Calculated properties

r2SCAN+rVV10 run on Ag12Cd12Ga11GdTe36 (No. 8), (001) surface plane (remark: may be polar) finished: surface formation energy = 0.42 J m⁻²
r2SCAN+U+rVV10 run on TiV2O7 (C2/c), (110) surface finished: surface formation energy = 0.89 J m⁻²
r2SCAN meta-GGA run on GeMg3Ni2 (No. 227), (111) surface plane, non-spin-polarized finished: surface formation energy = 1.23 J m⁻²
r2SCAN meta-GGA run on corundum-type Ti2O3 (R-3c), (0001) surface finished: surface formation energy = 1.84 J m⁻²
r2SCAN+rVV10 run on SnCl4 (P21/c), (10-1) surface finished: surface formation energy = 0.11 J m⁻²
r2SCAN meta-GGA run on fcc Hg, (100) surface plane (remark: perhaps lowered by a distortion) finished: surface formation energy = 0.19 J m⁻²
r2SCAN meta-GGA run on NiSn4 (P3121), (01-12) surface, no spin finished: surface formation energy = 0.46 J m⁻²
r2SCAN meta-GGA run on Ir2Sb4SnTe (No. 58), (010) surface plane finished: surface formation energy = 0.94 J m⁻²
r2SCAN meta-GGA run on As3CoMn2 (No. 164), (01-12) surface plane finished: surface formation energy = 0.98 J m⁻²
r2SCAN meta-GGA run on AsLa2LiO6 (No. 148), (11-20) surface plane finished: surface formation energy = 1.11 J m⁻²
r2SCAN meta-GGA run on Br2I3NaSn2 (No. 63), (001) surface plane finished: surface formation energy = 0.09 J m⁻²
r2SCAN+rVV10 run on AsB3P2 (No. 9), (33-1) surface plane finished: surface formation energy = 2.13 J m⁻²
r2SCAN meta-GGA run on InLuO6Sr3 (No. 167), (11-20) surface plane finished: surface formation energy = 0.93 J m⁻²
r2SCAN meta-GGA run on O3TaTi2 (No. 189), (10-10) surface plane finished: surface formation energy = 1.27 J m⁻²
r2SCAN meta-GGA run on AlAs5In4 (No. 5), (30-1) surface plane finished: surface formation energy = 0.62 J m⁻²
r2SCAN+rVV10 run on Cs5PtRbTe2 (No. 38), (122) surface plane finished: surface formation energy = 0.31 J m⁻²
r2SCAN meta-GGA run on Al6B2C5Mg2 (No. 167), (11-23) surface plane (remark: may be polar) finished: surface formation energy = 1.64 J m⁻²
r2SCAN meta-GGA run on Ge3RhSr (No. 129), (102) surface plane finished: surface formation energy = 0.45 J m⁻²
r2SCAN meta-GGA run on Pd5TcTi2 (No. 47), (010) surface plane finished: surface formation energy = 2.09 J m⁻²
r2SCAN meta-GGA run on BiBr3Se4W2 (No. 149), (2-1-12) surface plane finished: surface formation energy = 0.55 J m⁻²
r2SCAN meta-GGA run on Cu4FeNi15 (No. 11), (001) surface plane finished: surface formation energy = 1.89 J m⁻²
r2SCAN meta-GGA run on Cu4S3 (No. 176), (10-11) surface plane finished: surface formation energy = 0.37 J m⁻²
r2SCAN meta-GGA run on As2MgTa (No. 194), (10-14) surface plane finished: surface formation energy = 1.00 J m⁻²
r2SCAN+rVV10 run on MgSO4 (C2/m), (110) surface finished: surface formation energy = 0.43 J m⁻²
r2SCAN meta-GGA run on CrVO4-type InO4P, (112) surface plane finished: surface formation energy = 0.69 J m⁻²
r2SCAN meta-GGA run on Ge3O12Te2 (No. 174), (10-10) surface plane finished: surface formation energy = 0.76 J m⁻²
r2SCAN+U run on Ca7Mn8O48Si17 (No. 1), (011) surface plane (remark: perhaps lowered by a distortion) finished: surface formation energy = 1.07 J m⁻²
r2SCAN meta-GGA run on Hf2KN3 (No. 139), (101) surface plane finished: surface formation energy = 1.27 J m⁻²
r2SCAN meta-GGA run on Ir5Si4 (No. 11), (301) surface plane finished: surface formation energy = 2.00 J m⁻²
r2SCAN meta-GGA run on MoRu7 (No. 187), (10-12) surface plane finished: surface formation energy = 3.17 J m⁻²
r2SCAN meta-GGA run on CaTe (P63/mmc), (11-24) surface finished: surface formation energy = 0.54 J m⁻²
r2SCAN meta-GGA run on As16Ga15Tl (No. 217), (211) surface plane finished: surface formation energy = 0.84 J m⁻²